Simulation summary

According to rev-vdW-DF2, Hhfac adsorbed on Rh(211) (Hhfac: hexafluoroacetylacetone (enol)) has a shortest O–Rh bond length between adsorbate and surface of 2.10 Å, a shortest C–Rh bond length between adsorbate and surface of 2.12 Å, a length of the longest O-C bond within the adsorbed species of 1.40 Å, a longest intra-adsorbate C-C bond length of 1.53 Å and a length of the longest C-F bond within the adsorbed species of 1.37 Å.